When the (010) MoTa2W2 surface (Fmm2) (6.8 Å film) is calculated with DFT (PBE) (remark: doubtful: it includes the strain energy of another functional's geometry), the surface energy is 2.90 J m⁻².
We ran PW91 on the (001) rock salt NZr surface (Fm-3m) (18.2 Å film) (remark: doubtful: it includes the strain energy of another functional's geometry) and found that its surface energy is 1.39 J m⁻².
When the (110) surface of InGa (Pm-3m) (10.0 Å film) is calculated with DFT (PBEsol), the surface energy is 0.43 J m⁻².
When the (110) B2FeNi3 surface (Fmm2) (5.4 Å film) is calculated with PET-OMat-S (machine-learned potential) (remark: not the ground state), the surface energy is 2.36 J m⁻².
When the (0001) D019 Co3Nb surface (8.3 Å film) is calculated with rSCAN (remark: doubtful: it includes the strain energy of another functional's geometry), the surface energy is 2.93 J m⁻².
We ran DFT (PBE) on the (001) surface of SrN2 (I4/mmm) (12.6 Å film) and found that its surface energy is 0.52 J m⁻².
As measured, InP (F-43m) has a surface energy of 0.86 J/m² (single crystal, (110) face, indentation bend fracture). When the (10-10) WZ InP surface (14.4 Å film) is calculated with PET-OMAD-S (machine-learned potential), the surface energy is 0.61 J m⁻².
When the (110) face-centered cubic Ru surface (13.2 Å film) is calculated with DFT-LDA, the surface energy is 3.44 J m⁻².
We ran DFT-LDA on the (100) surface of Ru2IrCo (I4/mmm) (7.4 Å film) (remark: doubtful: it includes the strain energy of another functional's geometry) and found that its surface energy is 3.64 J m⁻².
We ran DFT (PBEsol) on the (11-20) surface of GaAlP2 (R3m) (5.8 Å film) and found that its surface energy is 0.99 J m⁻².
When the (100) Ga3In2Sb5 surface (Imm2) (6.7 Å film) is calculated with WC (remark: doubtful: it includes the strain energy of another functional's geometry), the surface energy is 0.54 J m⁻².
When the (001) surface of BaTeO3 (P21/m) (6.8 Å film) is calculated with r2SCAN meta-GGA, the surface energy is 0.19 J m⁻².
We ran r2SCAN meta-GGA on the (110) vacancy-ordered double perovskite Br6Cs2Pt surface (15.6 Å film) and found that its surface energy is 0.13 J m⁻².
We ran DFT (PBEsol) on the (10-10) Al2In surface (P-3m1) (13.3 Å film) and found that its surface energy is 0.48 J m⁻².
When the (100) orthorhombic GeMgN2 surface (Pna2_1) (5.5 Å film) is calculated with DFT (PBEsol), the surface energy is 1.64 J m⁻².
We ran PET-OMAD-S+D3(BJ) (machine-learned potential) on the (110) O4SiTi surface (Imm2) (14.6 Å film) and found that its surface energy is 1.34 J m⁻².
Measurements on Pd (fcc, Fm-3m) find a mean surface energy of 2.1 J/m². We ran PET-MAD-S 1.6 (machine-learned potential) on the (110) surface of Pd (Fm-3m) (11.1 Å film) and found that its surface energy is 1.84 J m⁻².
When the (001) epsilon-FeSi-type NiSi surface (9.0 Å film) is calculated with SevenNet-0 (machine-learned potential), the surface energy is 0.65 J m⁻².
We ran revPBE on the (0001) hexagonal MoSi2 surface (6.6 Å film) (remark: doubtful: it includes the strain energy of another functional's geometry) and found that its surface energy is 1.92 J m⁻².
When the (110) surface of EuSrO2 (P4/mmm) (5.1 Å film) is calculated with r2SCAN meta-GGA (remark: doubtful: it includes the strain energy of another functional's geometry), the surface energy is 0.55 J m⁻².
When the (010) surface of Si2N2O (Cmc21) (5.5 Å film) is calculated with DFT (PBEsol), the surface energy is 2.16 J m⁻².
Experiment gives Fe (Im-3m) a mean surface energy of 2 J/m². When the (110) bcc Fe surface (10.0 Å film) is calculated with MACE-MPA-0 (machine-learned potential), the surface energy is 2.34 J m⁻².
When the (110) HP3-S2Si surface (7.6 Å film) is calculated with DFT (PBE), the surface energy is 0.56 J m⁻².
We ran RPBE on the (010) surface of TiIrO4 (Cmmm) (6.5 Å film) (remark: doubtful: it includes the strain energy of another functional's geometry) and found that its surface energy is 0.56 J m⁻².
Experiment gives O2Si (phase not stated) a mean surface energy of 0.287 J/m² (surface free energy in vacuo). When the (001) surface of stishovite (O2Si) (P4_2/mnm) (5.4 Å film) is calculated with DFT (PBEsol), the surface energy is 1.28 J m⁻².
When the (100) MgNi2P surface (Pnma) (9.6 Å film) is calculated with r2SCAN meta-GGA (remark: doubtful: it includes the strain energy of another functional's geometry), the surface energy is 1.53 J m⁻².
We ran DFT (PBE) on the (010) Au2O3 surface (Fdd2) (9.7 Å film) and found that its surface energy is 1.09 J m⁻².
When the (11-20) AgAl2Ni surface (R3m) (5.7 Å film) is calculated with r2SCAN meta-GGA (remark: doubtful: it includes the strain energy of another functional's geometry), the surface energy is 1.25 J m⁻².
We ran DFT (PBEsol) on the (001) B12Sc surface (Fm-3m) (3.7 Å film) and found that its surface energy is 3.92 J m⁻².
When the (110) InN2Sc surface (P4/mmm) (9.1 Å film) is calculated with DFT (PBEsol), the surface energy is 1.04 J m⁻².
When the (11-20) KLuS2 surface (R-3m) (4.0 Å film) is calculated with DFT (PBEsol) (remark: doubtful: it includes the strain energy of another functional's geometry), the surface energy is 0.56 J m⁻².
When Al2O3 (phase not stated) is measured, the mean surface energy is 0.905 J/m² (polycrystal). When the (001) theta-Al2O3 surface (10.9 Å film) is calculated with PBE+D3 (remark: doubtful: it includes the strain energy of another functional's geometry), the surface energy is 1.83 J m⁻².